Computed values

When an interstitial hydrogen atom neighboring a nitrogen substitutional on arsenic in GaAs (charge 0, spin 1/2, about C3v symmetry, nucleus: As with 4 Ga at 2.45 to 2.46 Å, 10.3 Å from the atom with the most spin, mean of 3 alike) is calculated with r²SCAN on HSE06 geometries, the ⁷⁵As nuclear quadrupole coupling constant is 1.86 MHz and the local spin population from Voronoi analysis is 0.002 electrons.